1. BiB3O6 in P21/c, temperature: 300: Boltzmann equation in PET-MAD, on a structure that the potential relaxed and DFT didn't share of the lattice thermal conductivity that is tunnelling between modes at 300 K by the Boltzmann equation in a learned potential 19.44 %, share of the heat-carrying phonons' scattering that is by four-phonon collisions at 300 K by the Boltzmann equation in a learned potential 5.1 %, free path beyond which half of the heat is carried at 300 K by the Boltzmann equation in a learned potential 5.2 nm, lattice thermal conductivity along a at 300 K by the Boltzmann equation in a learned potential 2.55 W/(m K), lattice thermal conductivity along b at 300 K by the Boltzmann equation in a learned potential 1.49 W/(m K), lattice thermal conductivity along c at 300 K by the Boltzmann equation in a learned potential 2.16 W/(m K)